Simulation summary

r2SCAN meta-GGA run on Ga2Al5Bi7 in #160, on the lattice of Ga2Al5Sb7 finished: average nearest-neighbor distance ⟨dNN⟩ = 2.670 angstrom, avg. NN distance at the Bi site (4 neighbors) = 2.672 angstrom
r2SCAN meta-GGA run on Sc3CoPb3Ge2 in #189, on the lattice of Sc3CoGa3Ge2 finished: average nearest-neighbor distance ⟨dNN⟩ = 2.591 angstrom, avg. NN distance at the Pb site (12 neighbors) = 2.855 angstrom